First-principles data

Task: estimate the r²SCAN result for Bi2MgTiO6 (R3).
Answer: hole mass (in the ab plane) 2.2 m_e and hole mass (along c) 9.7 m_e

Q: What does r2SCAN+rVV10 give for SmYBr₃ (C2/m)?
A: The hole mass (along b) is 1.6 m_e and the hole mass (along a) is 3.6 m_e.

Q: What does r2SCAN+rVV10 give for Ba₃NpS₆ (R3̄c)?
A: The hole mass (in the ab plane) is 1.2 m_e and the hole mass (along c) is 1.2 m_e.

Task: estimate the r²SCAN result for Ca5PbS6 (C2/m).
Answer: hole mass (at 12° from [101]) 1.8 m_e, hole mass (along b) 3.2 m_e and hole mass (at 12° from [10−1]) 6.1 m_e